DFT results

According to HSE06 on r2SCAN geometries, a Zn atom (bonded to 4 O at 1.94 to 2.04 Å) (the 2nd highest in coupling of 3 such) in a-InGaZnO<sub>4</sub> at a low density of 5.53 g/cm³ (pristine, quenched model 1) (remark: such values missed their lab check; a learned potential made the glass) has a zinc-67 quadrupolar coupling C_Q of 13.0 MHz.